| crystal | system | measured | functional | remark | result |
|---|---|---|---|---|---|
| Pd₂Si/AlGaN₂(101̄0) interface | - | - | r²SCAN | - | interfacial energy per unit area (γ_int) 2.03 J/m² |
| AlGaAs₂(100) [P4̄m2] [zincblende (110)] with a ZnSe(110) [F4̄3m] overlayer | - | - | r²SCAN+rVV10 with HSE06 band edges | not checked against measurements | ΔEv (ZnSe relative to AlGaAs₂) -0.87 eV; ΔEc (ZnSe relative to AlGaAs₂) -0.28 eV |
| Ta(111)/1L MoSi₂N₄ junction | - | - | r²SCAN+rVV10 | - | unrelaxed interfacial cleavage energy 0.618 J/m²; equilibrium interlayer distance deq 2.531 angstrom; work function Φ of the contact 3.939 eV; ΔE_vac on adding the sheet -0.530 eV |
| YH₂/InAs(001) interface | - | - | r²SCAN | - | interfacial energy per unit area (γ_int) -0.78 J/m² |
| TaN(100) [Fm3̄m] on a HoRh(100) [Pm3̄m] substrate | - | - | r²SCAN+rVV10 | - | interface separation energy 2.97 J/m²; closest atomic contact across the interface 2.42 angstrom; work function difference (TaN minus HoRh) -0.28 eV |
| GaN–a-Ge₀.₉Ti₀.₁O₂ interface | - | - | r²SCAN with hybrid band edges | a learned potential made the glass | ΔEv (GaN relative to Ge₀.₉Ti₀.₁O₂) 2.372 eV |
| W₅Si₃(110) [I4/mcm] on a ZrSe₂(0001) [P3̄m1] substrate | - | - | r²SCAN+rVV10 | this method failed a lab check: work of separation | interface separation energy 1.04 J/m² |
| AlP(111)A [F4̄3m] with a GaP(111)B [F4̄3m] overlayer, lattice match 3 | - | the interface of AlP with GaP (zincblende): valence band offset = 0.55 eV (GaP's edge is the higher) | r²SCAN+rVV10 with dielectric-dependent hybrid r²SCAN band edges | not checked against measurements | ΔEv (GaP relative to AlP) 0.73 eV; ΔEc (GaP relative to AlP) 0.48 eV |
| scandium substitution for titanium at the Ti₅Si₃(101̄1)/Si(001) interface | 1.69×10¹⁴/cm² | - | r²SCAN | the contact is strongly strained; an idealized interface; this method failed its lab check | interstitial energy in the silicon interior with respect to the main interface site 3.32 eV; ΔE vs. main interface site (Ti site, Ti₅Si₃ atomic layer 1) 0.00 eV; energy relative to the main interface site (Ti site, third atomic layer of Ti₅Si₃) 0.62 eV; site energy w.r.t. the main interface site (substituting for Ti, 4th Ti₅Si₃ atomic layer) 0.75 eV; substitutional impurity energy on the titanium site in the bulk region of Ti₅Si₃, referenced to the principal interface site 0.74 eV |
| TaB/AlN(0001) interface | - | - | r²SCAN with HSE06 band edges | this method failed its lab check | electron Schottky barrier 2.57 eV; hole Schottky barrier 3.04 eV |
| Ga₂AsP–a-Hf₀.₉Si₀.₁O₂ interface | - | - | r²SCAN with hybrid band edges | a learned potential made the glass; this method failed its lab check | ΔEc (Hf₀.₉Si₀.₁O₂ relative to Ga₂AsP) 1.843 eV; ΔEv (Ga₂AsP relative to Hf₀.₉Si₀.₁O₂) 2.821 eV |
| YB₂/β-Ga₂O₃(010) interface | - | - | r²SCAN | - | interfacial energy per unit area (γ_int) -2.42 J/m² |